r2SCAN gives a freestanding 1.86 nm (0001) film of hexagonal titanium (P6₃/mmc) (8 atomic layers) (remark: magnetic here, unlike the bulk, perhaps spuriously) a relaxed interlayer distance between layers 1 and 2 from the top of 2.202 angstrom, a relaxed interlayer distance between layers 2 and 3 from the top of 2.407 angstrom and a relaxed interlayer distance between layers 3 and 4 from the top of 2.295 angstrom.

r2SCAN gives a freestanding 1.43 nm (001) film of tetragonal Ru₂Al₃ (I4/mmm) (10 atomic layers, both faces Al-terminated and cut 1.26 Å above the next Ru layer) a relaxed interlayer distance between layers 1 and 2 from the top of 1.161 angstrom, a relaxed interlayer distance between layers 2 and 3 from the top of 1.556 angstrom and a relaxed interlayer distance between layers 3 and 4 from the top of 1.486 angstrom.

r2SCAN gives a freestanding 1.75 nm (0001) film of hexagonal tantalum disilicide (P6₂22) (8 atomic layers) a relaxed interlayer distance between layers 1 and 2 from the top of 2.210 angstrom, a relaxed interlayer distance between layers 2 and 3 from the top of 2.192 angstrom and a relaxed interlayer distance between layers 3 and 4 from the top of 2.189 angstrom.

r2SCAN predicts that a freestanding 0.69 nm (100) film of tetragonal niobium arsenide (I4₁md) (4 atomic layers, with 2.4 N atoms/nm² adsorbed in an ordered layer on the top face) (remark: magnetic here, unlike the bulk, perhaps spuriously) has a relaxed interlayer distance between layers 1 and 2 from the top of 1.706 angstrom, a relaxed interlayer distance between layers 2 and 3 from the top of 1.811 angstrom and a relaxed interlayer distance between layers 3 and 4 from the top of 1.634 angstrom.

r2SCAN gives a freestanding 0.84 nm (110) film of orthorhombic zirconium disilicide (Cmcm) (14 atomic layers, both faces Si-terminated and cut 0.37 Å above the next Si layer) a relaxed interlayer distance between layers 1 and 2 from the top of 0.339 angstrom, a relaxed interlayer distance between layers 2 and 3 from the top of 1.025 angstrom and a relaxed interlayer distance between layers 3 and 4 from the top of 0.360 angstrom.